Computed values

gaseous PH2(NCO), name: (isocyanato)phosphine
functional: binary-encounter-Bethe (BEB) theory on G0W0 levels//ωB97X-D3(BJ)
remark: this method missed its lab check
peak total electron-impact ionization cross section: 8.74 Å²

gaseous RuMeF2, name: difluoro(methyl)ruthenium
functional: binary-encounter-Bethe (BEB) theory on G0W0 levels//ωB97X-D3(BJ)
remark: not checked against measurements
peak total electron-impact ionization cross section: 11.1 Å²
electron energy at the peak of the ionization cross section: 91 eV

gaseous InCl3(CO), name: carbonyltrichloroindium
functional: binary-encounter-Bethe (BEB) theory on G0W0 levels//ωB97X-D3(BJ)
remark: this method missed its lab check
peak total electron-impact ionization cross section: 16.5 Å²

gaseous IrCp(CO)(NH3), name: ammine(carbonyl)(cyclopentadienyl)iridium
functional: binary-encounter-Bethe (BEB) theory on G0W0 levels//ωB97X-D3(BJ)
remark: not checked against measurements
peak total electron-impact ionization cross section: 28.1 Å²
electron energy at the peak of the ionization cross section: 71 eV

gaseous CoBr2, name: cobalt dibromide
functional: binary-encounter-Bethe (BEB) theory on G0W0 levels//ωB97X-D3(BJ)
remark: not checked against measurements
peak total electron-impact ionization cross section: 11.3 Å²
electron energy at the peak of the ionization cross section: 68 eV

gaseous CoS, name: cobalt monosulfide
functional: binary-encounter-Bethe (BEB) theory on G0W0 levels//ωB97X-D3(BJ)
remark: not checked against measurements
peak total electron-impact ionization cross section: 8.23 Å²
electron energy at the peak of the ionization cross section: 76 eV

gaseous AsO2, name: arsenic dioxide
functional: binary-encounter-Bethe (BEB) theory on G0W0 levels//ωB97X-D3(BJ)
remark: this method missed its lab check
peak total electron-impact ionization cross section: 6.34 Å²

gaseous SiPhCl2, name: dichloro(phenyl)silicon
functional: binary-encounter-Bethe (BEB) theory on G0W0 levels//ωB97X-D3(BJ)
remark: this method missed its lab check
peak total electron-impact ionization cross section: 23.7 Å²

gaseous AlMePh, name: methyl(phenyl)aluminium
functional: binary-encounter-Bethe (BEB) theory on G0W0 levels//ωB97X-D3(BJ)
remark: this method missed its lab check
peak total electron-impact ionization cross section: 21.3 Å²

gaseous GeF2(NH2), name: amidodifluorogermanium
functional: binary-encounter-Bethe (BEB) theory on Hartree-Fock orbitals with an ωB97M-V threshold
remark: this method missed its lab check
peak total electron-impact ionization cross section: 6.82 Å²